Formula & System & Theory & Remark & Result \\
\hline
amorphous HfO2 with 6.7 OH per nm² & (cyclopentadienyl)tris(dimethylamido)hafnium adsorbed on a full inhibitor layer of (dimethylamino)trimethylsilane (bound by SiMe3(NMe2) + H* → SiC3H9* + C2H7N; 2.5 per nm²), less one molecule per cell,, 1.19 nm² cell & transition-state theory on r2SCAN+rVV10 & not checked against measurements; one patch of a glass that a learned potential made; with estimated vibrations & Arrhenius activation energy of molecular desorption at 250 °C 1.02 eV; log10 A (s⁻¹), molecular desorption, 250 °C 19.1; log10 of the rate coefficient for molecular desorption in s⁻¹ at 150 °C 6.9; log10 of the rate coefficient for molecular desorption in s⁻¹ at 250 °C 9.3; log10 of the rate coefficient for molecular desorption in s⁻¹ at 350 °C 10.8 \\
amorphous InGaZnO4 of low density (5.53 g/cm³) & Zn atom (bonded to 4 O; 3.24 Å from the defect) at interstitial H (charge +1; as a hydroxyl; nearest metals Zn at 2.5 Å, In at 2.6 Å, Zn at 2.6 Å, Ga at 2.7 Å and Zn at 2.9 Å) & DFT-r2SCAN & such values missed their lab check; a learned potential made the glass; the structure isn't a minimum in HSE06; includes a lasting rearrangement of the glass & C_Q(⁶⁷Zn) 20.2 MHz; EFG asymmetry parameter η 0.52 \\
aqueous [Sn(NH2OH)(H2O)5]²⁺ & distorted pentagonal pyramidal, singlet, ligand bound by 1 O on N, protonated at amine N; ligand, in any protonation state: hydroxylamine & B3LYP-D4/C-PCM with no outer waters & - & bond length from Sn to the ligand's O on N 2.174 Å; distance from Sn to the nearest coordinated water oxygen 2.490 Å; length of the longest tin–water bond 2.801 Å \\
the gas-phase dissociation AlCl(NEt2) → Al(NEt2) + Cl & - & B2GP-PLYP-D3(BJ)//ωB97X-D3(BJ) & not checked against measurements & ΔE_diss(0 K) 3.35 eV \\